Calculated properties

| Compound | Space group | Case | Theory | Remark | A$_{iso}$(¹¹⁵In) [MHz] | b(¹¹⁵In) (A∥ = a + 2b) [MHz] |
|---|---|---|---|---|---|---|
| bixbyite In2O3 | Ia-3 | Si on In's site next to Zn on In's site, charge +1, spin 1/2, on the In site with 6 O at a mean 2.19 Å and the In site with 6 O at a mean 2.19 Å, about C1 symmetry, nucleus: In with 5 O at 2.09 to 2.19 Å, 4.31 Å from the atom with the most spin | r2SCAN on HSE06 geometries | a lower, rearranged state exists; the isotropic part lacks core polarization | -20.1 | 0.30 |
| zinc-blende InP | - | Si$_\text{In}$-Va$_\text{P}$, charge +1, spin 1/2, about Cs symmetry, nucleus: In with 4 P at 2.54 to 2.61 Å, 4.03 Å from the atom with the most spin, mean of 2 alike | hybrid DFT (HSE06) | the isotropic part lacks core polarization | 165 | 14.5 |